LaNi2Al5 (Immm) was studied in PBEsol, harmonic, where its lowest Γ-point optical phonon frequency (PBEsol, negative if imaginary) equals 97 cm-1, its PBEsol wavenumber of the highest mode at q = 0 with no LO-TO correction equals 444 cm-1, its PBEsol-calculated frequency of the lowest-lying cell-doubling phonon (negative for an unstable mode) equals 73 cm-1, its GGA-PBEsol frequency of the leading phonon instability (negative, 0 if absent) equals 0 cm-1, its upper edge of the PBEsol phonon spectrum equals 449 cm-1 and its average phonon frequency (PBEsol) equals 226 cm-1.

V2P (Pnma) was studied in r2SCAN meta-GGA, where its elastic shear modulus equals 114 GPa and its elastic modulus equals 291 GPa.

Within r2SCAN meta-GGA, Ir2 Lu1 Pa1 (Amm2) is found to have a mean atomic volume of 20.4 Å³ per atom.

F8 Ge1 Pd1 (C2/c) was studied in DFT (PBE), where its magnetic moment equals 0.00 Bohr magnetons per atom.

Within DFT (PBE), Ni5 Sm3 Zn1 (P3̄m1) is found to have an incompressibility of 101 GPa.

Within DFT (PBE), Al3 Lu1 Ni2 (P6/mmm) is found to have a density ρ of 6.62 g/cm3, an energy above the convex hull of competing phases of 2 meV per atom, a cohesion energy of 4.64 eV per atom and an electronic density of states at the Fermi level N(EF) of 0.40 per eV per atom.

BeHF (C2/m) was studied in HSE06 hybrid DFT, where its computed Eg equals 6.81 eV.

Within r2SCAN+rVV10, Bi3O4Br (P4/mmm) is found to have an enthalpy of formation of -1.35 eV per atom.

As6 Re1 Ru6 Sc4 (Im3̄m) was studied in r2SCAN meta-GGA, where its density ρ equals 8.86 g/cm3, its energy above the convex hull of competing phases equals 55 meV per atom, its cohesion energy equals 5.43 eV per atom and its electronic density of states at the Fermi level N(EF) equals 0.34 per eV per atom.

Li3BiO4 (I4/mmm) was studied in HSE06 hybrid DFT, where its computed smallest valence-to-conduction band separation at the same k-point equals 2.82 eV.

Within r2SCAN meta-GGA, Ag2 Li1 S4 V1 (P4̄2m) is found to have an enthalpy of formation of -0.74 eV per atom.

Within r2SCAN meta-GGA, F6 Hg1 Pd1 Rb2 (I4/m) is found to have an enthalpy of formation of -2.13 eV per atom.

Within r2SCAN meta-GGA, KTaWO6 (Ima2) is found to have a mean atomic volume of 15.7 Å³ per atom.

Within r2SCAN meta-GGA, In1 Sc1 Zr6 (P6̄m2) is found to have a computed Eg of 0.00 eV.

RbLi2P (Pmmn) was studied in LAK, where its density ρ equals 2.35 g/cm3 and its energy above the convex hull of competing phases equals -17 meV per atom.

Within r2SCAN+rVV10, Ba1 I4 Mg1 (I4₁/a) is found to have a density ρ of 4.42 g/cm3, an energy above the convex hull of competing phases of 47 meV per atom and a cohesion energy of 3.25 eV per atom.

Within PBEsol against the same mixture, demicheleite-(Cl) (BiSCl) (compare: mixture) is found to have a formation energy with respect to competing phases (PBEsol) of -32 meV per atom.

Mn3Rh4Sb3 (P-3m1) was studied in r2SCAN+rVV10, where its computed Eg equals 0.00 eV.

Ag1 Cl6 Ta1 (R3̄) was studied in r2SCAN meta-GGA, where its enthalpy of formation equals -1.36 eV per atom.

Mg1 Mn2 O2 Sb2 Sr2 (I4/mmm) was studied in r2SCANh, where its energy gap at the r²SCANh level equals 1.30 eV and its r²SCANh direct–fundamental gap difference equals 0.11 eV.

ordered Ga₀.₅Al₁.₅O₃ (P2) was studied in DFT (PBE), where its elastic shear modulus equals 126.6 GPa and its elastic modulus equals 319 GPa.

B1 I4 Tl1 (I4̄) was studied in r2SCAN meta-GGA, where its enthalpy of formation equals -0.31 eV per atom.

cubic K₂LiAlF₆ (Fm3̄m) was studied in DD-r2SCANH, where its lowest direct band-to-band transition energy minus band gap in DD-r2SCANH equals 0.00 eV.

Within DFT (PBE), Ca1 Ni5 Si3 (Cmcm) (compare: mixture) is found to have a volume per atom (PBE) of 13.97 Å³ per atom and an energy of formation calculated with the PBE functional of -0.597 eV per atom.